* ScHf4Rh5 (1 1 0) [P4/mmm], film thickness 4.6 Å: HISS (remark: doubtful: it includes the strain energy of another functional's geometry) specific surface energy 1.6 J/m²